First-principles data

a single Mo adatom on Cu(111) with Sb in a quarter of its top layer; r2SCAN+rVV10 (remark: functionals disagree on its spin; the added element's arrangement is assumed); shortest distance to an Cu atom at the most stable adsorption site: 2.62 Å; vertical distance above the outermost atom of the clean surface, at the minimum-energy site: 1.33 Å; Bader charge at the most stable site: 0.50 e; adatom spin moment magnitude (Hirshfeld) at the preferred adsorption site: 3.55 Bohr magnetons